Calculated properties

r2SCAN molecular dynamics run on rearranged form of α-cristobalite SiO2(101) with NH2, recoil ejection of NH2 from the surface, COM kick to NH₂ along the outward normal, E_recoil = 6.516 eV, 1 N-Si bond to slab, group's N at depth 0.89 Å from topmost atom, A_cell = 1.63 nm², T = 0 K, one run finished: kinetic energy of the NH2 along the normal (at 6.23 fs) = 4.80 eV, kinetic energy of the NH2 along the normal (at 14.63 fs) = 2.45 eV, kinetic energy of the NH2 along the normal (at 24.56 fs) = 1.18 eV, kinetic energy of the NH2 along the normal (at 39.56 fs) = 0.75 eV, kinetic energy of the NH2 along the normal (at 58.04 fs) = 0.57 eV